K2HgBr3Cl in Cm, #8; DD-r2SCANH; theoretical band gap 4.49 eV
MgCd2ZnSe4 in Pm, #6, at 1 GPa; evGW@r2SCAN; theoretical band gap 2.61 eV